Calculated properties

crystal & space group & system & measured & functional & remark & result \\
\hline
BaGe2O5 & #12 & - & - & PBEsol & - & calculated E_g 1.72 eV \\
Ba4ZnAg2Al & Pmm2 & Pmm2 order with 0% unlike pairs & - & MACE-MPA-0 (machine-learned potential) & - & energy difference ΔE with respect to the Pmm2 arrangement having 50% dissimilar-atom pairs -3.620 meV/atom \\
CdI3 & #5 & - & - & r2SCAN & doubtful & m_e* 1.24 m₀ \\
Ca3V2O8 & C2/m & -0.75% uniaxial strain along [010] & unstrained Ca3V2O8 (R3c): optical gap 3.5 eV (fundamental absorption boundary, optical absorption) & GW (G0W0@r2SCAN) & - & calculated lowest direct band-gap energy E_dir 6.004 eV \\